We ran r2SCAN+rVV10 on amorphous Si70Al23Ba7 oxynitride with 42% N (remark: a learned potential made the glass) and found that its density is 3.107 g/cm³, its Young's modulus is 137 GPa, its mean coordination of the cations is 4.34, its mean bond length is 1.885 Å and its formation energy is -2.20 eV/atom.
We ran r2SCAN+rVV10 on non-crystalline (In2O3)0.444(Ga2O3)0.169(SnO2)0.226(WO3)0.161 (remark: a learned potential made the glass) and found that its density is 6.639 g/cm³, its Young's modulus is 108 GPa, its mean coordination of the cations is 5.50, its mean bond length is 2.066 Å and its formation energy is -1.89 eV/atom.
We ran r2SCAN+rVV10 on amorphous Si15Se71S14 (remark: a learned potential made the glass) and found that its density is 3.522 g/cm³, its Young's modulus is 11.7 GPa, its mean coordination is 2.30, its mean bond length is 2.288 Å and its formation energy is -0.167 eV/atom.
When amorphous Hf31Zr31Al21Ta17 oxide is calculated with r2SCAN+rVV10 (remark: a learned potential made the glass), the density is 6.975 g/cm³, the Young's modulus is 132 GPa, the mean coordination of the cations is 6.03, the mean bond length is 2.051 Å and the formation energy is -3.47 eV/atom.
We ran r2SCAN on amorphous W43Ti24Cu19Al14 (remark: a learned potential made the glass) and found that its density is 11.42 g/cm³, its mean coordination is 12.5, its mean bond length is 2.808 Å and its formation energy is 0.154 eV/atom.
We ran r2SCAN+rVV10 on amorphous Ga17S67Te16 (remark: a learned potential made the glass) and found that its density is 3.361 g/cm³, its Young's modulus is 20.6 GPa, its mean coordination is 2.51, its mean bond length is 2.303 Å and its formation energy is -0.205 eV/atom.
When non-crystalline (Al2O3)0.504(HfO2)0.271(ZrO2)0.226 is calculated with r2SCAN+rVV10 (remark: a learned potential made the glass), the density is 4.977 g/cm³, the Young's modulus is 158 GPa, the mean coordination of the cations is 5.29, the mean bond length is 1.941 Å and the formation energy is -3.39 eV/atom.
When non-crystalline (Al2O3)0.442(Ta2O5)0.327(SiO2)0.23 is calculated with a learned potential, the density is 4.728 g/cm³, the number density is 72.65 atoms/nm³ and the mean coordination of the cations is 4.714.